DFT results

Formula; Symmetry; Case; Theory; Remark; Isotropic part of the ²⁹Si hyperfine tensor [MHz]; Anisotropic HF interaction constant b for ²⁹Si (defined by A∥ = a + 2b) [MHz]
3C-silicon carbide; F-43m, #216; Si-site P paired with a vacancy on the Si sublattice, 3C polytype, charge -1, spin 1, about Cs symmetry, nucleus: Si with 4 C at 1.82 to 1.91 Å, 1.82 Å from the atom with the most spin, mean of 2 alike; DD-PBE0 on HSE06 geometries; the isotropic part lacks core polarization; 12.0; 0.10
diamond cubic Si; Fd-3m; interstitial Co, charge 0, spin 1/2, about D3d symmetry, nucleus: Si with 1 Co at 2.33 Å and 4 Si at 2.33 to 2.43 Å, 2.33 Å from the atom with the most spin, mean of 6 alike; r2SCAN on HSE06 geometries; "not HSE06's ground state; the isotropic part lacks core polarization"; 11.3; -0.54
alpha-quartz silica; -; Si-site Zr paired with interstitial O, charge +1, spin 1/2, about C1 symmetry, nucleus: Si with 4 O at 1.60 to 1.63 Å, 4.16 Å from the atom with the most spin; PBEsol on HSE06 geometries; the isotropic part lacks core polarization; -0.40; -0.24
zinc-blende Si0.5Ge0.5; -; Si-site Ag, an ordered alloy, charge 0, spin 1/2, about Cs symmetry, nucleus: Si with 4 Ge at 2.36 to 2.40 Å, 4.78 Å from the atom with the most spin; DD-PBE0 on HSE06 geometries; "not the lowest state that a search found; not HSE06's ground state; may be spin-contaminated; sensitive to the k-mesh; rough, as it's sensitive to the k-mesh; the isotropic part lacks core polarization"; 11.1; 2.57
sinoite (disilicon dinitride oxide); -; Si-site Al paired with O-site F, charge -1, spin 1/2, about C1 symmetry, nucleus: Si with 1 O at 1.63 Å and 3 N at 1.71 to 1.73 Å, 3.1 Å from the atom with the most spin; DD-PBE0 on HSE06 geometries; "this charge is never the stable one; the isotropic part lacks core polarization"; -32.8; -2.61
β-Si3N4; P63/m; Hg on Si's site, charge +1, spin 3/2, about C1 symmetry, nucleus: Si with 4 N at 1.71 to 1.74 Å, 1.74 Å from the atom with the most spin, the higher in isotropic coupling's size of 2 such; DFT-HSE06; "the ground state is unsure; the isotropic part lacks core polarization"; 9.77; -0.13
hafnium silicate; I4_1/amd, #141; Si-site B paired with O-site N, charge -1, spin 1/2, about Cs symmetry, nucleus: Si with 4 O at 1.62 to 1.63 Å, 4.12 Å from the atom with the most spin; DD-PBE0 on HSE06 geometries; the isotropic part lacks core polarization; 1.00; -0.20
ZrSiO4; I41/amd; N on O's site next to N on O's site, charge -1, spin 1/2, about C1 symmetry, nucleus: Si with 3 O at 1.62 to 1.63 Å and 1 N at 1.71 Å, 1.71 Å from the atom with the most spin; DFT-HSE06; "this charge is never the stable one; the isotropic part lacks core polarization"; 31.3; 1.07